r²SCAN ΔSCF on HSE06 geometries run on HfO2 on Si(001), added O atom (bonded to 1 Si at 1.60 Å and 1 Hf at 2.08 Å with an angle of 162°; 0.6 Å into the amorphous HfO2 from the interface) at a Si dangling bond (backed by three Si) with added O (charge -1; 0.1 Å into the amorphous HfO2 from the interface) in a stack (remark: atoms' shifts narrowly missed their lab check; one small model of the interface) finished: O 1s XPS peak shift toward higher binding energy from the average position inside the amorphous HfO2 before the defect is introduced = -1.01 eV